- N on O's site in a stack of monoclinic HfO2(010) between TiN(001) electrodes, 10.0 Å from the electrode's outer plane at interface 1, in the monoclinic HfO2, at a site bonded to 3 Hf, 9.4×10¹³ per cm²: LAK (remark: one site in one model) charge state adopted at the electrode's Fermi energy -1 e, number of electrons the electrode gains from the defect, from Bader analysis -0.47, charge state of the N atom by Bader charge partitioning -1.72 e